{"compound": "Ca₄MgS₅", "space_group": "Immm", "system": "Caᵢ[0], 30-atom cell, from the pure elements", "method": "DFT-r2SCAN", "defect formation energy [eV]": 2.34}
{"compound": "ordered Hf₀.₅Zr₀.₅Ga₃", "space_group": "P4/mmm", "system": "Vac_Ga[0] (next to 8 Ga, 2 Hf and 2 Zr), 32-atom cell", "method": "DFT-PBEsol", "density of states within about 0.4 eV of the Fermi energy [states/eV per atom]": 0.359}
{"compound": "Hf3ZrSe6Te2", "space_group": "Cm", "system": "sheet, 1 layer", "method": "HSE06+D3", "calculated Eg^dir [eV]": 0.681}
{"compound": "LuNaPo₂", "space_group": "R-3m", "system": "(11-20) surface plane, 4.4 Å film", "method": "DFT-r2SCAN", "conduction band minimum below the vacuum level [eV]": 3.16}
{"compound": "Cu₃Si", "space_group": "Pmmn", "system": "Ni_Cu (site 1 of 2), 1 in 24", "method": "DFT-PBEsol", "ΔE_sub [eV]": -0.57}
{"compound": "Cs2AuCuSe2", "space_group": "C2/m", "system": "(010) surface, 8.1 Å film", "method": "DFT-PBEsol", "surface energy σ [J/m²]": 0.30}
{"compound": "ordered Ta₀.₇₅Nb₀.₂₅W", "space_group": "Pmmm", "system": "Nb_Ta[0] (site 1 of 2), 32-atom cell, from the pure elements", "method": "DFT-r2SCAN", "defect formation energy [eV]": 0.13}
{"compound": "Al₃MnNi₂", "space_group": "P4/mmm", "method": "HSE12", "calculated band-gap energy [eV]": 0.00}
{"compound": "Pt5PdTe12", "space_group": "C2/m", "method": "rVV10", "density of states within about 0.4 eV of the Fermi energy [states/eV per atom]": 0.419}
{"compound": "Ca5Si2Bi", "space_group": "Fmmm", "method": "DFT-r2SCAN", "lattice constant a [Å]": 11.03, "b lattice parameter [Å]": 11.03, "lattice parameter c [Å]": 14.96}
{"compound": "AlCaGa₃", "space_group": "I4mm", "system": "Vac_Ca[0], 25-atom cell", "method": "DFT-r2SCAN", "mean radial shift ⟨Δr⟩ of the defect's first neighbours (negative if inward) [Å]": -0.018, "largest atomic shift in the host crystal [Å]": 0.082}
{"compound": "La5P4Sb", "space_group": "C2/m", "system": "(100) surface, 18.6 Å film", "method": "DFT-r2SCAN", "surface energy σ [J/m²]": 1.42}
{"compound": "MgPt₂Zr₂", "space_group": "P4/mbm", "system": "Vac_Pt[0], 30-atom cell, from the pure elements", "method": "PET-OMAD-S (machine-learned potential)", "defect formation energy [eV]": 2.80}
{"compound": "Ag₂GeS₂Se", "space_group": "Cmc2₁", "system": "(110) surface plane, 6.0 Å film", "method": "PET-OMat-S (machine-learned potential)", "surface energy σ [J/m²]": 0.22}
{"compound": "OPb₂Ti₆", "space_group": "P-3m1", "system": "(10-10) surface plane, 20.6 Å film", "method": "r2SCAN+rVV10", "calculated band-gap energy [eV]": 0.00}
{"compound": "AgCuIn4", "space_group": "Fmmm", "system": "Li substituting for Cu, 1 in 4", "method": "DFT-r2SCAN", "lattice constant a [Å]": 9.546, "b lattice parameter [Å]": 9.564, "lattice parameter c [Å]": 11.24, "mean distance between the dopant and its 10 nearest neighbours [Å]": 2.854, "volume change per atom [%]": 0.974}
{"compound": "O₈Rb", "space_group": "P4/mmm", "system": "Hᵢ[0], 36-atom cell, O-rich", "method": "HSE06+D3(BJ)", "remark": "doubtful: it includes the strain energy of another functional's geometry", "defect formation energy [eV]": 2.66}
{"compound": "Cr₂O₆Te", "system": "(001) thin film, about 9 Å thick, with S for the outermost O", "method": "DFT-r2SCAN", "VBM depth below vacuum [eV]": 5.99}
{"compound": "SZr₂", "space_group": "P-3m1", "method": "HISS", "density of states within about 0.2 eV of the Fermi energy [states/eV per atom]": 0.254, "Fermi-surface average of vF [10⁵ m/s]": 5.614}
{"compound": "Sc4Pd2Ag", "system": "(0001) film, about 15 Å thick (on the ordered crystal's own axes), with Lu for the outermost Sc", "method": "optB88-vdW", "density of states within about 0.2 eV of the Fermi energy [states/eV per atom]": 0.913}
{"compound": "Co₃Pt₅", "space_group": "P4/mmm", "method": "r2SCAN+rVV10", "density of states within about 0.4 eV of the Fermi energy [states/eV per atom]": 0.777, "DOS spin polarization near EF [%]": -53.63, "maximum local spin moment [Bohr magnetons]": 2.242}
{"compound": "IrRh4", "space_group": "R-3m", "system": "Ag substituting for Rh (next to 3 Ir and 9 Rh), 1 in 28", "method": "optPBE-vdW", "remark": "doubtful: it includes the strain energy of another functional's geometry", "ΔE_sub [eV]": 1.16}
{"compound": "CSi₄Sn", "space_group": "Imm2", "system": "Vac_Sn[0], 30-atom cell, from the pure elements", "method": "DFT-r2SCAN", "defect formation energy [eV]": 0.84}
{"compound": "Fe₄RuZr₅", "space_group": "P4/mmm", "method": "PET-OMat-S (machine-learned potential)", "cell volume per atom [Å3/atom]": 16.2}